formula, system, method, remark, barrier height referenced to the adsorbed state [eV], transition-state energy relative to the separated reactants [eV], reverse reaction barrier relative to the adsorbed product state [eV], "max(Ej − Ei) over all states i and later states j of the reaction path, including the desorbed state [eV]"
"silanol-terminated SiO2(101) in the α-cristobalite structure, αOH = 4.9 OH/nm² (single silanols only)", "reaction O-H* + AlCl3 → O-AlCl2* + HCl (first ligand exchange), surface supercell of 1.63 nm²", rev-vdW-DF2//r2SCAN+rVV10, r2SCAN+rVV10 missed its lab check on barriers; a lower path may exist, 0.59, -0.93, 0.57, 0.59